According to r2SCAN, ZrSc₇As₄ (space group I4̄2m) has a volume of 19.9 Å³ per atom.

At the HISS+SOC level, ordered Sn₀.₇₅Ge₀.₂₅O₂ (space group Cmmm) shows a calculated smallest direct gap of 4.422 eV.

According to r2SCAN, ordered Ga₀.₅Al₀.₅Sb (space group R3m) (under biaxial strain of +2.4% in the (0001) plane, other dimensions fixed) has a mean distance to the nearest neighbour of 2.690 Å, a shortest distance from Ga to its first shell of neighbours of 2.683 Å and a longest distance from Ga to its first shell of neighbours of 2.717 Å.

At the PBEsol level, Rb₂CaI₃Cl (space group Immm) shows an energy of formation of -1.85 eV per atom.

According to LDA, SrPtO₃ (space group Cmcm) has a mean electron mass of 1.23 electron masses.

At the PET-MAD-S 1.6 (machine-learned potential) level, L12 Ni3Sn (space group Pm-3m) shows a lowest optical phonon at the zone centre (negative if imaginary) of 149.6 cm⁻¹.

According to r2SCAN, ZrPd₄Pt₄ (space group Cm) has an energy of formation of -0.52 eV per atom.

According to PBEsol, MgAgCl3 (space group R-3) (+4.5% biaxial strain in the (0001) plane, other dimensions held) has a calculated band gap of 3.07 eV.

At the HSE06 level, Hf₃In₃Al₂ (space group P6̄2m) shows an energy of formation of -0.26 eV per atom.

At the r2SCAN level, MgMnSi (space group P4/nmm) shows a density of states within about 0.4 eV of the Fermi level of 0.499 states/eV per atom, a spin polarisation near the Fermi level of -20.20 % and a largest spin moment on one atom of 2.551 μB.

At the HSE06 level, BiMoN₃ (space group Cmcm) shows a calculated smallest direct gap of 1.808 eV.

At the PET-MAD-S 1.6 (machine-learned potential) level, ZnHfN₂ (space group I4̄2d) (biaxially strained by +0.8% in the (001) plane) shows a volume of 13.4 Å³ per atom.

At the HSE06 level, CoB (space group P6₃/mmc) (fixed PtB cell) shows a density of states within about 0.2 eV of the Fermi level of 0.229 states/eV per atom, a spin polarisation near the Fermi level of 8.86 % and a largest spin moment on one atom of 2.027 μB.

According to PET-MAD-S 1.6 (machine-learned potential), Sr₂Ag₂AsPO₈ (space group Amm2) (uniaxial [010] strain of +2%) has an energy relative to the unstrained cell of 1.757 meV/atom and a uniaxial stress, positive in tension of 1.962 GPa.

At the MS-B86bl level, YHf₂Al₆ (space group P6/mmm) shows an energy of formation of -0.38 eV per atom.

At the PBEsol level, TaCr₂Mn (space group F4̄3m) (biaxially strained by -1.2% in the (111) plane) shows a lowest optical phonon at the zone centre (negative if imaginary) of 224.0 cm⁻¹.

According to HSE12+SOC, VNb3C2N2 (space group P3m1) has a volume of 10.4 Å³ per atom.

According to r2SCAN, CaCuAs (space group P4/nmm) (remark: doubtful: the gap is so narrow that the bands may be crossed or inverted) has a calculated band gap of 0.02 eV.

At the TASK level, Rb₃GaH₆ (space group Fm3̄m) shows a hole mass (harmonic mean over directions) of 1.627 m_e.

At the PET-OMAD-S (machine-learned potential) level, hcp Ru (space group P6₃/mmc) (uniaxial [112̄0] strain of -1.5%) shows a lowest optical phonon at the zone centre (negative if imaginary) of 206.4 cm⁻¹.

At the r²SCANh level, Sr₄ZnS₅ (space group I4/mmm) shows a calculated smallest direct gap of 2.769 eV.

According to HSEsol, K2CdSiSe4 (space group I-42m) (on the lattice of Ag2CdSiSe4) has a calculated band gap of 2.22 eV.

At the r2SCAN level, Pt3Sb (space group P63/mmc) shows a density of states within about 0.2 eV of the Fermi level of 0.643 states/eV per atom.

At the HSE06 level, KNa₂TlBr₄ (space group P2/m) shows an energy of formation of -1.59 eV per atom.